First-principles data

Q: What does HSE12s give for a (100)-oriented YZrGe surface [P4/nmm, no. 129] (8.3-Å-thick slab)?
A: The workfunction is 3.44 eV.

Q: What does r2SCAN meta-GGA give for the (10-10) surface of delafossite AgAlO2 [R-3m] (5.0 Å film)?
A: The workfunction is 4.95 eV.

Q: What does r2SCAN+SOC give for a (110)-oriented MoAs2 surface [C2/m, no. 12] (12.1-Å-thick slab)?
A: The workfunction is 4.79 eV.

Q: What does WC give for a (100)-oriented LuAu3 surface [Pmmn, no. 59] (7.4-Å-thick slab)?
A: The workfunction is 4.06 eV.

Task: estimate the r2SCAN+SOC result for the (11-20) surface of Pt2Ag [P-3m1] (12.4 Å film).
Answer: workfunction 4.81 eV

Q: What does HSE06 hybrid DFT give for a (11-20)-oriented ScS surface [P63/mmc, no. 194] (5.4-Å-thick slab)?
A: The workfunction is 2.71 eV.

Q: What does DFT (PBEsol) give for a (010)-oriented CoCrAs2 surface [Pmn21, no. 31] (10.7-Å-thick slab)?
A: The workfunction is 4.69 eV.

Q: What does r2SCAN meta-GGA give for a (110)-oriented YbGa surface [Pm-3m, no. 221] (10.0-Å-thick slab)?
A: The workfunction is 3.09 eV.

Task: estimate the HSEsol result for the (110) surface of Ba3Mg4La [P4/mmm] (5.9 Å film).
Answer: workfunction 2.68 eV

Q: What does MS-B86bl give for a (100)-oriented Ti2PdSi2 surface [P4/mbm, no. 127] (6.2-Å-thick slab)?
A: The workfunction is 3.62 eV.

Task: estimate the DFT-LDA result for a (110)-oriented V2MoPd surface [P4/mmm, no. 123] (10.8-Å-thick slab).
Answer: workfunction 4.85 eV

Q: What does r2SCAN meta-GGA give for a (100)-oriented SrMoNiP2 surface [I-4m2, no. 119] (5.8-Å-thick slab)?
A: The workfunction is 3.95 eV.

Q: What does r2SCAN+SOC give for the (100) surface of Zr6B2CS3 [C2/m] (22.5 Å film)?
A: The workfunction is 3.56 eV.

Q: What does r2SCAN meta-GGA give for a (010)-oriented YPdGa2 surface [Cmcm, no. 63] (10.0-Å-thick slab)?
A: The workfunction is 3.32 eV.

Q: What does WC give for a (010)-oriented Y2PdGe surface [Amm2, no. 38] (5.8-Å-thick slab)?
A: The workfunction is 3.10 eV.

Task: estimate the DFT (PBEsol) result for the (10-11) surface of Fe3SnGe [R-3m] (12.7 Å film).
Answer: workfunction 4.60 eV

Task: estimate the r2SCAN+rVV10 result for a (110)-oriented Nb8Ni surface [I4/mmm, no. 139] (20.3-Å-thick slab).
Answer: workfunction 4.78 eV

Task: estimate the HSE06 hybrid DFT result for a (311)-oriented L12 Ni3Al surface (6.4-Å-thick slab) (remark: doubtful).
Answer: workfunction 4.29 eV

Q: What does r2SCAN meta-GGA give for a (101)-oriented HfTiCu surface [P4/mmm, no. 123] (11.7-Å-thick slab)?
A: The workfunction is 3.28 eV.

Q: What does HSE06 hybrid DFT give for a (101)-oriented Mg2La3Ag surface [P4/mmm, no. 123] (11.0-Å-thick slab)?
A: The workfunction is 2.83 eV.

Task: estimate the HSE06 hybrid DFT result for a (110)-oriented Pt3Ag2 surface [I4/mmm, no. 139] (3.9-Å-thick slab).
Answer: workfunction 5.19 eV

Task: estimate the r2SCAN+SOC result for the (11-20) surface of CaAu2AgZn2 [P-3m1] (8.9 Å film).
Answer: workfunction 3.99 eV

Task: estimate the HSE06 hybrid DFT result for a (110)-oriented WIr2Ga surface [P4/mmm, no. 123] (4.0-Å-thick slab).
Answer: workfunction 4.87 eV

Task: estimate the HSE06 hybrid DFT result for a (001)-oriented Sc3Hf2N4 surface [C2/m, no. 12] (13.4-Å-thick slab).
Answer: workfunction 3.71 eV

Q: What does r2SCAN meta-GGA give for a (010)-oriented SrMgAu surface [Pnma, no. 62] (8.9-Å-thick slab)?
A: The workfunction is 3.00 eV.

Task: estimate the r2SCAN+rVV10 result for the (11-20) surface of La4Te3S [R-3m] (4.4 Å film).
Answer: workfunction 2.78 eV

Q: What does HSE06 hybrid DFT give for the (11-20) surface of MgLaPt4Al2 [R-3m] (8.6 Å film)?
A: The workfunction is 4.17 eV.

Task: estimate the DFT-LDA result for a (100)-oriented Y2Pd2Au surface [P4/mbm, no. 127] (14.8-Å-thick slab).
Answer: workfunction 3.73 eV

Task: estimate the DFT (PBEsol) result for a (100)-oriented W3Mo surface [I4/mmm, no. 139] (4.5-Å-thick slab).
Answer: workfunction 4.59 eV

Q: What does HSE06 hybrid DFT give for a (100)-oriented Mn2FeNi surface [I-4m2, no. 119] (7.0-Å-thick slab) (remark: doubtful)?
A: The workfunction is 4.15 eV.

Task: estimate the EV93 result for a (100)-oriented BaZnGe3 surface [I4mm, no. 107] (4.7-Å-thick slab).
Answer: workfunction 3.24 eV

Task: estimate the DFT (PBEsol) result for a (110)-oriented NbRh surface [Pmma, no. 51] (5.1-Å-thick slab).
Answer: workfunction 4.19 eV